Computed values

Compound & Symmetry & System & Functional & Remark & Result \\
\hline
cyclo[C(C(C)(CH$_{2}$))CCHC(CH$_{2}$)CHCH]* + O* → cyclo[C(C(C)(CH$_{2}$))CCC(CH$_{2}$)CHCH]* + OH* on Ru(10$\bar{1}$5) & - & - & rev-vdW-DF2 & not checked against measurements & reaction energy (each species adsorbed separately) 0.18 eV \\
a single Mo adatom on Mo(211) & - & - & r2SCAN+rVV10 & this method missed its lab check on barriers; the program warned about an electronic state; the slab's magnetism may be an artefact & hopping diffusion barrier in the second easiest direction 2.297 eV \\
amorphous In-Ga-Zn oxide (In:Ga:Zn = 3:1:1) & - & In atom (bonded to 5 O at 2.03 to 2.31 Å), defect-free, quenched sample 1 & HSE06 on r2SCAN geometries & such values missed their lab check, which had only other elements; a learned potential made the glass & quadrupole coupling C_Q of ¹¹⁵In -249 MHz \\
amorphous SiO$_{2}$ with a surface Si-CH$_{3}$ density of 4.1 nm⁻² & - & etch step (*O)3Si(CH3) + HF(g) + NH3(g) → (*O)2SiF(CH3) + *OH + NH3(g) (HF breaking the Si-O back bond, with NH3 as the proton's relay), Si site with initial Si-O bond lengths of 1.62, 1.64 and 1.67 Å and Si-C of 1.85 Å, cleavage of the 1.62 Å bond, 1.45 nm² surface cell & HSE06-D3(BJ)//r2SCAN+rVV10 with a ωB97M-V cluster correction & not checked against measurements; may include the release of crowding strain; one patch of a glass that a learned potential made; one site of one small amorphous model & reaction energy (from the separated reactants to the separated products) -0.11 eV; reaction energy (from the separated reactants to the adsorbed products, before desorption) -0.59 eV \\
gaseous MoCl5(NCMe) & - & NCMe: acetonitrile & PBE0-D3(BJ) & - & dipole moment 8.17 D; HOMO energy -7.10 eV; calculated HOMO-LUMO gap 2.47 eV; zero-point energy 141.8 kJ/mol; standard entropy at 298 K 494 J/(mol K); harmonic wavenumber of the strongest infrared band 379 cm-1 \\
wurtzite gallium nitride & No. 186 & point defect $\mathrm{Ar_{i}}$ & HSE06 & the carriers may be the host's own; a lower state may be missing; this method missed its lab check & highest stable charge 2 e; lowest stable charge 0.00 e \\
Hf$_{0.5}$Zr$_{0.5}$O$_{2}$:(In,Nb) in the polar Pca2₁ phase, on 12.5% and 12.5% of cation sites respectively & - & cell and ions relaxed to zero stress, single Hf$_{12}$Zr$_{12}$In$_{4}$Nb$_{4}$O$_{64}$ SQS cell, single-domain state, 1 along the long axis, 3 along P measured from the fluorite phase & LDA & not checked against measurements & piezoelectric constant e33 -1.78 C/m²; piezoelectric constant e31 -1.95 C/m²; piezoelectric constant e32 -1.64 C/m²; piezoelectric constant e15 -0.28 C/m²; piezoelectric constant e24 0.74 C/m² \\
NEt3 adsorbed on Si0.5Ge0.5(100)-(2×1), with one H on each dimer atom & - & molecular adsorption, coverage 0.82 nm⁻² & r2SCAN+rVV10 & one random arrangement of the alloy & net Bader charge on the adsorbate 0.01 e; vacuum level shift on adsorption -0.31 eV \\